With HSE06, we obtain for a FeSbSe(010) slab (P2₁/c, monoclinic) (film 12.1 angstroms in thickness) an ionisation energy of 4.83 eV.
With HISS, we obtain for a (112̄0)-oriented film of V₃PO₇ (film thickness ~8 Å, plane indexed on the ordered lattice) (remark: doubtful: the k-points may have missed a band edge, or a crossing of bands) an ionisation energy of 6.37 eV.
Calculations on a (100) film of CsBi2F7 (about 7 Å thick (on the ordered crystal's own axes), with H for the outermost F) with HSEsol yield an ionisation energy of 7.37 eV.
With optB86b-vdW, we obtain for a MgCdSTe(112̄0) slab (R3m, rhombohedral) (film 10.8 angstroms in thickness) an ionisation energy of 5.43 eV.
Calculations on an Ag₂SnTiS₄(110) slab (Pmn2₁, orthorhombic) (film 10.5 angstroms in thickness) with r2SCAN yield an ionisation energy of 5.70 eV.
With HSE06, we obtain for a (010)-oriented film of LuYO₄ (film thickness ~7 Å, plane indexed on the ordered lattice) an ionisation energy of 5.24 eV.
Calculations on a Cs₃IrH₆(110) slab (Fm3̄m, cubic) (film 12.7 angstroms in thickness) with HSE06 yield an ionisation energy of 3.87 eV.
Calculations on a TiPtO₄(110) slab (I4₁md, tetragonal) (film 13.8 angstroms in thickness) with PBEsol yield an ionisation energy of 6.88 eV.
With optB88-vdW, we obtain for a SrH₄N₂(110) slab (I4₁/amd, tetragonal) (film 9.6 angstroms in thickness) an ionisation energy of 4.48 eV.
Calculations on an In₂PAs(010) slab (Cm, monoclinic) (film 4.2 angstroms in thickness) with r2SCAN+D3(BJ)-ATM yield an ionisation energy of 5.46 eV.
With PBEsol, we obtain for a (110)-oriented film of SnSe (thickness ≈ 8 Å) an ionisation energy of 4.56 eV.
Calculations on an In₅P₂As₃(100) slab (I4̄m2, tetragonal) (film 8.5 angstroms in thickness) with HSE06 yield an ionisation energy of 5.39 eV.
Calculations on an In₅GaSb₆(100) slab (C2, monoclinic) (film 13.7 angstroms in thickness) with TM yield an ionisation energy of 4.54 eV.
With r2SCAN+D3(BJ), we obtain for a sheet of AgC4N3 (Ima2) (1 layer) an ionisation energy of 5.99 eV.
Calculations on a BaAgSeF(100) slab (P4/nmm, tetragonal) (film 4.3 angstroms in thickness) with HSE06 yield an ionisation energy of 4.76 eV.
With r2SCAN+rVV10, we obtain for the (001) surface of Pb2RuBiO6 (P21/c) (4.2 Å film) (remark: not the ground state) an ionisation energy of 4.52 eV.
Calculations on a MgSi₂O₅(001) slab (Cmcm, orthorhombic) (film 14.4 angstroms in thickness) with PBEsol yield an ionisation energy of 7.35 eV.
Calculations on a sheet of Sn2SSe3 (P-1) (2 layers) with optB88-vdW yield an ionisation energy of 6.31 eV.
With PBEsol, we obtain for a Sc₂TiO₅(001) slab (Cmcm, orthorhombic) (film 15.0 angstroms in thickness) an ionisation energy of 7.35 eV.
Calculations on a Pb₄Cd₂S₃Se₃(010) slab (C2/m, monoclinic) (film 12.4 angstroms in thickness) with LDA yield an ionisation energy of 4.79 eV.
With r2SCAN+D3(BJ), we obtain for the (010) surface of Rb2PdO2 (Cmc21) (22.3 Å film) an ionisation energy of 1.82 eV.
Calculations on a CdHgTe₂(001) slab (Pnma, orthorhombic) (film 12.0 angstroms in thickness) with PBEsol yield an ionisation energy of 4.79 eV.
With PBEsol+D3(BJ)+SOC, we obtain for a 2D form of Te₂Se (P6₃mc, hexagonal) (2-layer) (remark: doubtful) an ionisation energy of 5.65 eV.
Calculations on an Ag₂HgSiSeTe₃(010) slab (Cm, monoclinic) (film 13.1 angstroms in thickness) with HSE06 yield an ionisation energy of 5.87 eV.
Calculations on a Pb₄SSe₃(010) slab (C2/m, monoclinic) (film 10.7 angstroms in thickness) with LDA yield an ionisation energy of 4.77 eV.
Calculations on a CsS₃(010) slab (P1̄, triclinic) (film 9.1 angstroms in thickness) with rMS-RPBEl yield an ionisation energy of 4.06 eV.
Calculations on the (11-20) surface of NiF3 (R-3) (4.8 Å film) with HSE06 yield an ionisation energy of 10.78 eV.
Calculations on a CsRbBi₂S₄(100) slab (C2, monoclinic) (film 15.7 angstroms in thickness) with r2SCAN yield an ionisation energy of 4.66 eV.
With MGGAC, we obtain for a 2D form of HfSSe (P2₁/m, monoclinic) (1 monolayer) an ionisation energy of 6.54 eV.
With LDA, we obtain for a Hg₃STe₂(010) slab (Imm2, orthorhombic) (film 13.4 angstroms in thickness) an ionisation energy of 5.08 eV.
Calculations on a sheet of Pt2SSe2Te (P21) (4 layers) with r2SCAN (remark: doubtful) yield an ionisation energy of 5.79 eV.
With HSEsol, we obtain for a ScAgTe₂O₈(010) slab (Cmmm, orthorhombic) (film 3.6 angstroms in thickness) an ionisation energy of 6.45 eV.